Simulation summary

Compound, Case, Functional, Remark, Result
Ga dangling bond (backed by three N) with Si in place of the Ga near the interface of Si3N4 on the polar faces of GaN, "0.6 Å deep in GaN, interface 1, Ga-face (0001) GaN/Si3N4", HISS, one site in one model; the defect moves or rebonds away from this site; a nearby site is lower; its depth differs with its charge; a hybrid's energy for a metal is a doubtful reference; not checked against measurements, passivation reaction energy (negative if exothermic) exchanging atoms with Si and α-Ga (Fermi level at mid-gap of GaN) -0.50 eV
a Ga dangling bond (backed by three N) with Si in place of the Ga near the interface of SiO2 on the polar faces of Al0.25Ga0.75N, "0.6 Å into the Al0.25Ga0.75N from interface 1, the metal face, (0001), of Al0.25Ga0.75N against SiO2", HSE, one site in one model; its depth differs with its charge; a hybrid's energy for a metal is a doubtful reference; not checked against measurements, passivation reaction energy (negative if exothermic) exchanging atoms with Si and α-Ga (Fermi level at mid-gap of Al0.25Ga0.75N) -0.37 eV